First-principles data

| crystal | space group | case | functional | r2SCAN superconducting critical temperature from the anisotropic Eliashberg equations with any spin–orbit coupling (SOC) correction applied [K] |
|---|---|---|---|---|
| TiMo2C2 | No. 63 | - | anisotropic Eliashberg theory in r2SCAN | 18.9 |
| Sc4Mo5C9 | No. 187 | spin-orbit: if heavy | anisotropic Eliashberg theory in r2SCAN | 40.8 |